Computed values

Calculations on an O dangling bond (backed by one Si) near the interface of SiO2 on Si(001) (a-SiO2 side of interface 1, d = 4.0 Å) with HISS (remark: one site in one model; shallow levels aren't counted; a metastable neutral radical may be missing) yield a stable charge state throughout the Si band gap of -1 e.

Calculations on missing N atom near the interface of a Si2N2O film on Si(001) (z = 4.6 Å into a-Si2N2O (z = 0 at interface 2), bonding neighbors: 3 Si) with HISS (remark: one site in one model; shallow levels aren't counted) yield a stable charge state throughout the Si band gap of 1 e.

Calculations on a Si dangling bond (backed by three Si, a model of the Pb1 centre) with added SH near the interface of Si(001)/Si4O5N2 system (located in Si, interface 2 at a distance of 1.1 Å) with HSE06 (remark: one site in one model; shallow levels aren't counted; a lower structure may be missing) yield a stable charge state throughout the Si band gap of 0.00 e.

With HISS, we obtain for a Si dangling bond (backed by two Si and one O) with added SH near the interface of HfO2 on Si(001) (0.5 Å deep in Si, interface 1, top HfO2/Si(001) interface) (remark: one site in one model; shallow levels aren't counted; a lower structure may be missing; the passivant also bonds to other atoms) a stable charge state throughout the Si band gap of 0.00 e.

With HISS, we obtain for a Si dangling bond (backed by two Si and one O) with added Cl near the interface of HfO2/SiO2 on Si(001) (0.6 Å deep in Si, interface 1, top SiO2/Si(001) interface) (remark: one site in one model; shallow levels aren't counted; a lower structure may be missing) a stable charge state throughout the Si band gap of 0.00 e.

Calculations on a two-Si-backed N dangling-bond trap near the Si3N4-on-Si(111) interface (a-Si3N4 side of interface 2, d = 3.1 Å) with HISS (remark: one site in one model; shallow levels aren't counted) yield a stable charge state throughout the Si band gap of -1 e.